| formula | case | functional | remark | Bader atomic charge q(Cl) in the electronic ground state [e] | q_Bader(Cl) with the core hole (hole charge included) [e] | adsorbate Bader electron gain in the core-hole state (overstates charge transfer) |
|---|---|---|---|---|---|---|
| bare m-HfO₂(1̄11) surface | Cl atom (bonded to Si, and to Hf of the surface) of intact adsorbed SiMe3Cl, coverage 0.76 × 10¹⁴ cm⁻² | r2SCAN on r2SCAN+rVV10 geometries | at best metastable, as a reacted form is lower | -0.78 | -0.03 | 0.11 |